DFT results

AlB4P3As2 (R3m), point defect Ge_{P} (site 1 of 3), site fraction 1/12 | DFT (PBEsol) (remark: doubtful: the moment doesn't fit the electron count, so bands are partly filled on this k-mesh) | calculated electronic gap between occupied and empty levels: 0.000 eV
calcium indium nitride (Ca3InN3) (Cmcm) | DFT (PBEsol) | calculated electronic gap between occupied and empty levels: 0.156 eV